Calculated properties

Si dangling bond (backed by three O) with added Cl near the interface of SiO2 on Si0.75Ge0.25(001) strained to Si, 3.6 Å into the amorphous SiO2 from interface 2 / HISS (remark: one site in one model; shallow levels aren't counted; a lower structure may be missing) / stable charge state q for E<sub>F</sub> anywhere in the Si<sub>0.75</sub>Ge<sub>0.25</sub> band gap: 0.00 e